DFT results

cubic cobalt disilicide (Fm-3m), decohesion at a (111) layer of ruthenium atoms substituting for cobalt, fluorite-type structure, 2.05 Ru per nm² or 1 per 4 primitive cells of the plane, neutral cell, cut between atomic planes 1.53 Å apart, with Si outermost on both sides / r2SCAN / decohesion stress at 0.25 Å opening without atomic relaxation 26.5 GPa / decohesion stress at 0.41 Å opening without atomic relaxation 29.5 GPa / decohesion stress at 0.45 Å opening without atomic relaxation 29.4 GPa / decohesion stress at 0.65 Å opening without atomic relaxation 26.5 GPa / decohesion stress at 0.9 Å opening without atomic relaxation 20.5 GPa / decohesion stress at 1.4 Å opening without atomic relaxation 8.68 GPa
cubic potassium tantalum oxide (Pm-3m), (100) cleavage, cubic perovskite structure, cut between atomic planes 2.00 Å apart, with K and O outermost on one side and Ta and O on the other / r2SCAN / decohesion stress at 1.4 Å opening without atomic relaxation 12.7 GPa / decohesion stress at 1.9 Å opening without atomic relaxation 6.08 GPa / decohesion stress at 2.6 Å opening without atomic relaxation 2.24 GPa / decohesion stress at 3.6 Å opening without atomic relaxation 0.64 GPa